DFT results

| Compound | Symmetry | Case | Method | Result |
|---|---|---|---|---|
| Ti2FeCoSb2 | R3m | (11-20) surface, slab: large | DFT (r2SCAN) | adsorption energy of O by r2SCAN -1.97 eV |
| Ga$_{2}$NdPt$_{3}$ | No. 191 | (11$\bar{2}$1) face | DFT (r2SCAN) | work function 4.30 eV |
| CaBi2S4 | R-3m | - | HSE06+D3 | volume 24.1 Å³/atom |
| Y2Pt4Ga3 | Cmce | (131) surface | DFT (r2SCAN) | surface energy 1.38 J/m2 |
| In3GaBi4 | P-43m | (110) surface | r2SCAN+rVV10 | surface energy 0.46 J/m2 |
| LiNb$_{4}$S$_{8}$ | No. 160 | - | DFT (r2SCAN) | formation energy -1.28 eV/atom |
| CaCu$_{3}$O$_{12}$V$_{4}$ | No. 204 | - | DFT (r2SCAN) | largest atomic moment 0.68 μB; magnetisation 0.06 T; size of the spin polarisation at Fermi level 100 % |
| Ba$_{5}$FO$_{12}$V$_{3}$ | No. 176 | - | hybrid DFT (HSE06) | calculated least direct gap 5.71 eV |